Computed values

Within r2SCAN, the (110) surface of Mg8La (space group I4/mmm) (20.3 Å film) is found to have a density of states within about 0.2 eV of the Fermi level of 0.518 states/eV per atom.